PBEsol ΔSCF on HSE06 geometries gives an O atom (bonded to 2 Si at 1.65 Å with an angle of 125°; 2.5 Å from the defect's centre; 1.4 Å into the Si0.75Ge0.25 from the interface) at interstitial H (charge 0; spin moment 1 μB; 0.6 Å into the amorphous SiO2 from the interface) in a stack of SiO2 on Si0.75Ge0.25(001) strained to Si (remark: atoms' shifts narrowly missed their lab check; one small model of the interface; the alloy is an ordered stand-in; includes a wider rearrangement of the stack) an initial-state term of ΔE_B(O 1s) relative to the same atom in the defect-free model of 0.42 eV and a final-state component of the O 1s CLS vs. the same atom in the defect-free cell of -0.13 eV.
r2SCAN ΔSCF on r2SCAN+rVV10 geometries predicts that a surface O atom (bonded to 3 La; 1.0 Å below the adsorbate-free surface's top heavy atom) beside the adsorbed product of the step O-H* + ZnEt2 → O-ZnEt* + C2H6 on (0001) face of hexagonal-phase La₂O₃ after hydroxylation, with OH at an areal density of 10.0 nm⁻² (adsorbate coverage of 0.83 per nm²) (remark: its lab check passed, but had no case like this; one of several forms of this termination; the surface is metastable, as it has a lower form; the substrate's O line converged slowly; the product may have lower forms) has an initial-state component of the O 1s binding energy shift with respect to the substrate line of -0.33 eV.
r2SCAN ΔSCF on r2SCAN+rVV10 geometries gives an O atom (in C12H10Co2O6; bonded to C, and to Hf of the surface; O-C 1.17 Å, O-surface Hf 2.55 Å; one of 2 alike) of reacted dicobalt hexacarbonyl tert-butylacetylene (rearranged) on HfO₂(1̄11) (monoclinic, clean surface) (adsorbate coverage of 0.76 per nm²) (remark: its lab check passed, but had no case like this; other products may be lower) an initial-state component of the O 1s binding energy shift with respect to the substrate line of 2.98 eV.
PBEsol ΔSCF on HSE06 geometries predicts that an O atom (bonded to 1 H at 1.01 Å, 2 In at 2.12 to 2.19 Å and 1 W at 2.37 Å; bonded to the added H and W; 6.0 Å into the amorphous InGaZnO4 from the other interface) at W on Ga's site with added H (charge +3; spin moment 1 μB; 6.8 Å into the amorphous InGaZnO4 from the interface) in a stack of amorphous SiO₂ film on amorphous InGaZnO₄ (remark: atoms' shifts narrowly missed their lab check; one small model of the interface; includes a wider rearrangement of the stack; an unsure alignment) has an initial-state term of ΔE_B(O 1s) relative to the same atom in the defect-free model of 1.70 eV and a final-state component of the O 1s CLS vs. the same atom in the defect-free cell of 0.44 eV.